crystal; space group; case; method; remark; result
zinc-blende boron phosphide; -; Fe interstitial defect; DD-RSH-CAM; "a lower state may be missing; a charge may not be stable; this method missed its lab check"; highest stable charge state 2 e
ligand redistribution SiHCl₃(g) + SiH(CH₃)₃(g) → SiH₂Cl₂(g) + SiCl(CH₃)₃(g); -; -; transition-state theory with Eckart tunneling on ωB97M-V//ωB97X-D3(BJ); not checked against measurements; "log10 k_HPL at 100 °C (k in cm³/molecule/s) -36.6; log10 k_HPL at 200 °C (k in cm³/molecule/s) -31.9; log10 k_HPL at 300 °C (k in cm³/molecule/s) -28.9; log10 k_HPL at 400 °C (k in cm³/molecule/s) -26.8"
m-hafnium oxide; -; H-Al pair (Hᵢ–Al_{Hf}), charge +1, spin 1/2, about C1 symmetry, nucleus: O with 3 Hf at 2.05 to 2.15 Å, 2.61 Å from the atom with the most spin; HSE; "a lower, rearranged state exists; the sign means little, as η is near 1"; "e²qQ/h for ¹⁷O -0.75 MHz; nuclear quadrupole coupling asymmetry η 0.94"
gas-phase dissociation InMe2(NEtMe)⁻ → InMe2⁻ + NEtMe; -; -; ωB97M-V//ωB97X-D3(BJ); not checked against measurements; dissociation energy at 0 K 1.75 eV
W; Im-3m; in shear on (112) along [11-1], other stresses relaxed; RPBE; -; "true shear stress τ at γ = 21% 20.3 GPa; true shear stress τ at γ = 24.5% 21.9 GPa; true shear stress τ at γ = 28% 23.2 GPa"
Ir(111) with one fcc-bound O atom per four top-layer Ir atoms (2×2 periodicity); -; C atom (bonded to 3 H and O) of intact adsorbed MeOH, coverage 0.98 × 10¹⁴ cm⁻²; r2SCAN ΔSCF on r2SCAN+rVV10 geometries; -; C 1s binding energy (referenced to the Fermi level, calibrated to one measured line) 286.03 eV
aqueous cleavage of the Si-O bond of SiF3-OSO2OH (a cluster model of SiO2 in sulfuric acid) by HF; -; 3 added explicit waters, c(etchant) = 1 mol/L, along the associative path; PBE0-D3(BJ)/SMD//B3LYP-D4; "this method missed its lab check; the change with temperature is unreliable"; log10 of the pseudo-first-order Eyring rate constant per bond in s⁻¹ at 80 °C and 1 mol/L etchant 9.3
amorphous Al₂O₃ surface with an OH density of 7.2 nm⁻²; -; "reaction [C2H3O2]* + MoOF4 → F* + [C2H3O2]MoOF3* at a full inhibitor layer of acetic acid (bound by AcOH + OH* → C2H3O2* + H2O; 5.4 per nm²), 1.11 nm² slab cell, gas phase at 10 Pa"; transition-state theory on r2SCAN+rVV10; "not checked against measurements; from a constrained structure, not a true saddle; one patch of a glass that a learned potential made; the constraint may raise the top; the reference layer relaxed to a lower form; the slab has a lower form; the top lies beyond the product, and no barrier on the way was located; with estimated vibrations"; log10 A (s⁻¹), reaction from the adsorbed state, 400 °C 13.2
gaseous IrCp(CO)(NMe3); -; name: carbonyl(cyclopentadienyl)(trimethylamine)iridium; binary-encounter-Bethe (BEB) theory on Hartree-Fock orbitals with an ωB97M-V threshold; "not checked against measurements; Hartree-Fock's electronic state may differ from DFT's"; "maximum total electron-impact ionization cross section 30.7 Å²; energy of the electron-impact ionisation cross-section maximum 76 eV"
an O vacancy in amorphous In-Ga-Zn oxide (In:Ga:Zn = 2:1:3); -; 162-atom sample no. 6, Fermi level at the conduction band minimum, against ½O2; r²SCAN; "a learned potential made the glass; not checked against measurements"; sum of the lowest formation energy and the long-range migration barrier, charge +2 2.78 eV
La5Ni6In11; Cmmm; r2SCAN structure, axes c < a < b; LAK; -; "product of bulk resistivity and electron mean free path for current along a, with constant mean free path 88.7 ×10⁻¹⁶ Ω m²; ρλ along the b axis at constant λ 106 ×10⁻¹⁶ Ω m²; ρ₀λ product along c (constant mean free path approximation) 23.2 ×10⁻¹⁶ Ω m²; ρλ product (constant mean free path, from the direction-averaged conductivity) 46.9 ×10⁻¹⁶ Ω m²"
titanium-doped, cation-deficient Al₀.₆₇Sc₀.₃₃N, hexagonal BN-like polymorph with planarity enforced, 6.25% dopant and 2.08% compensating vacancies on cation sites; -; 0 GPa, Al₂₈Sc₁₆Ti₃N₄₈ quasirandom supercell, single configuration; r2SCAN+rVV10; -; "mean Al charge state from Bader partitioning, positive for electron loss 2.51 e; mean Sc charge state from Bader partitioning, positive for electron loss 1.88 e; mean Ti charge state from Bader partitioning, positive for electron loss 2.05 e; mean N charge state from Bader partitioning, positive for electron loss -2.22 e"
gaseous TaOF3⁻; -; doublet, anion of: trifluorooxotantalum; ωB97X-D3(BJ); -; "internuclear separation R(Ta–O) 1.747 Å; min. Ta-F distance (centre to ligand) 1.938 Å; max. central atom-ligand distance d(Ta-F) 1.970 Å; smallest angle subtended at tantalum by two bonded fluorine atoms 90 °; ∠(F–Ta–F)_max 146 °; smallest ∠(F–Ta–O) 104 °"
Sn at the Σ5 (310)[001] symmetric tilt grain boundary in fcc Rh; -; substituting for Rh, 1.09 solute atoms per nm²; r2SCAN + Landauer transport; "this method missed its lab check on pure metals' clean boundaries; may not be converged"; "change in specific resistance relative to the clean grain boundary 0.005 fΩ m²; area-specific resistance 0.529 fΩ m²; mean electron reflection probability 55.6 %; ballistic Landauer conductance per unit area 1.050 ×10¹⁵ S/m²"
the gas-phase reaction Rh(hfac)(CO)2 + H2 → RhH(CO)2 + Hhfac; -; hfac: hexafluoroacetylacetonato; ωB97M-V//PBE0-D3(BJ); "not checked against measurements; the saddle lies below the separated products; oxidative addition wasn't searched"; "apparent enthalpy barrier of the single step at 298 K, relative to infinitely separated reactants 107.0 kJ mol⁻¹; single-step Gibbs energy of the transition state relative to separated reactants at 298 K and 1 bar 136 kJ mol⁻¹; single-step Gibbs energy of the transition state relative to separated reactants at 500 K and 1 bar 158 kJ mol⁻¹; single-step Gibbs energy of the transition state relative to separated reactants at 700 K and 1 bar 180 kJ mol⁻¹"
clean Co(0001); -; "band of the in-plane vibration of H bonded to three Co (the higher in wavenumber of 2 such; one mode per cell) at the reacting site after the step EtSH → SEt* + H* (EtSH dissociates at a bond to H), 0.8 nm² per periodic cell"; r2SCAN+rVV10; "such values missed their lab check in r2SCAN+rVV10; the product may have lower forms"; "vibrational frequency in the harmonic approximation 943 cm-1; harmonic vibrational frequency upon H-to-D isotopic substitution 670 cm-1"
Mo₃Al; Pm-3n, no. 223; O interstitial defect, in equilibrium with H₂O and H₂ at 1 bar each, compound phases excluded; r²SCAN; not checked against measurements; "log10 of the oxygen solubility (atoms per host atom) at 100 °C -32.3; log10 of the oxygen solubility (atoms per host atom) at 400 °C -18.6; log10 of the oxygen solubility (atoms per host atom) at 800 °C -12.0"
the aqueous conversion of [TeCl4(H2O)2] (octahedral, singlet) to [TeCl4(H2O)] (square pyramidal, singlet); -; balanced by liquid water; r2SCAN-D4/SMD//B3LYP-D4 with no outer waters; not checked against measurements; standard free energy change ΔG° at 25 °C 3.0 kJ mol⁻¹
β-silicon nitride; P6₃/m, no. 176; P-on-N substitution, charge +2, C3 symmetry, atom: the defect's P, with 1 N and 3 Si as neighbours; HSE06 at r2SCAN's lattice; -; ω_E (stiffest axis, all other atoms clamped) 508 cm-1
TaNF₃* dissociation into TaF₃* and N* on the N-terminated ε-TaN(10-11) surface; -; -; harmonic transition-state theory on optB88-vdW//rev-vdW-DF2; the same calculation in rev-vdW-DF2 missed its lab check on barriers; "base-10 logarithm of the forward reaction rate constant in s⁻¹ at 200 °C -29.3; base-10 logarithm of the forward reaction rate constant in s⁻¹ at 300 °C -21.9; base-10 logarithm of the forward reaction rate constant in s⁻¹ at 400 °C -16.7; log10 of the reverse rate coefficient in s⁻¹ per surface site at 300 °C, for unit coverages of the reacting species -14.2"
O vacancy plus added NH near the interface between amorphous Al₂O₃ and the amorphous InGaZnO₄ beneath it; -; distance from interface 1 into the amorphous InGaZnO₄: 6.4 Å; HISS; "one site in one model; shallow levels aren't counted; the passivant doesn't stay bonded at the defect; includes a wider rearrangement of the stack"; "stable charge state q at E_F = E_V (amorphous InGaZnO₄) 4 e; stable charge state with the Fermi level at the conduction band minimum of a-InGaZnO₄ 0.00 e"
TaN(001)/amorphous SiO₂/TaN(001) with an excess of 4.0 O atoms nm⁻²; -; "N atom (bonded to 5 Ta at 2.14 to 2.30 Å; in the electrode's outer plane) in a stack"; r²SCAN; one small model of the interface; q_Bader(N) in the ground state -1.75 e
amorphous InGaZnO4; -; reaction Ga-O + H2 → Ga-H + H-O of one molecule with one Ga-O bond, at one 1.84 Å bond picked for a low product, with the attacked Ga bonded to 4 O, and the leaving O to 2 Ga and 1 Zn at angles of 89° and 96° to the bond; r2SCAN+rVV10; "a learned potential made the glass; reducing the cations instead may be far more favourable; leaves out any barrier to the bond's final parting"; zero-point energy (ZPE) contribution to the transition state energy, referenced to the isolated molecule and the empty glass 0.09 eV
monoclinic (P21/c) Hf0.5Zr0.5O2 with uncompensated vacancies on 4.69% of the O sites; -; stress-free, one quasi-random Hf16Zr16O61 cell; r2SCAN+rVV10; -; "⟨Z*⟩ of Hf 5.25 e; ⟨Z*⟩ of Zr 4.94 e; ⟨Z*⟩ of O -2.67 e"
clean Ru(0001); -; "reaction Ru(dmbd)(CO)3 → C9H9O3Ru* + H* (by C-H scission; Ru(dmbd)(CO)3 = tricarbonyl(2,3-dimethylbutadiene)ruthenium) at a full inhibitor layer of 3-hexyne (bound by hexyne → C6H9* + ½ H2; 3.2 per nm²), less one molecule per cell,, 1.57 nm² slab cell, gas phase at 10 Pa"; transition-state theory on optB88-vdW//r2SCAN+rVV10; "not checked against measurements; a product has no bond to the surface, and might desorb; with estimated vibrations"; decadic logarithm of the reverse reaction rate constant, k in s⁻¹, at 250 °C 10.5
the reaction Ti(CH3)(Cp)* → Ti(Cp)* + CH3* on N/Ti-terminated TiN(100); -; -; RPBE//rev-vdW-DF2; the saddle has no imaginary mode on a rigid slab; E_TS − E_IS, with the adsorbed reactant as initial state 1.02 eV
gaseous GeCl2(OH2)⁻; -; doublet, in loosely held pieces, anion of: aquadichlorogermanium; ωB97X-D3(BJ); -; "d_min(Ge–Cl) 2.324 Å; internuclear separation R(Ge–O) 4.139 Å"
tetragonal zirconia; -; Cr interstitial defect, optimal growth conditions for doping, Cr at 0 eV on a chemical-potential scale where the pure element is 0; r2SCAN with HSE06 band edges; "a lower state may be missing; an unsure finite-size correction; not checked against measurements"; "E_f(q = +5, E_F = E_VBM) -11.39 eV; E_f(q = +4, E_F = E_VBM) -9.97 eV"
hydrolysis of Ge(SiH₃)(OH)₂–SiH₃ (a cluster mimicking SiGe) at the Ge–Si bond promoted by H₃PO₄(aq); -; 1 M etchant, 3 more waters treated explicitly, direct channel with no intermediate adduct, distinct from the lowest-lying path found; ωB97M-V/C-PCM//B3LYP-D4; "this method missed its lab check; ωB97M-V's barriers for Ge and SiGe are far above those from measured etch rates"; largest free energy barrier at 25 °C measured from the reactants or any preceding minimum 195.5 kJ mol⁻¹
the gas-phase dissociation HfCl3(StBu)⁺ → HfCl2(StBu)⁺ (rearranged) + Cl; -; -; ωB97M-V//ωB97X-D3(BJ); not checked against measurements; dissociation energy at 0 K 2.76 eV
periclase (magnesium oxide); -; Ge-on-Mg substitution, charge state +2; r²SCAN; -; Ge displacement from the ideal lattice site 0.00 Å
ScCl₂ adsorbed on Al₃Sc(111) exposing both Al and Sc atoms; -; -; rev-vdW-DF2; this method missed its lab check; reaction energy of formation from solid scandium, gaseous HCl and gaseous H₂ -4.90 eV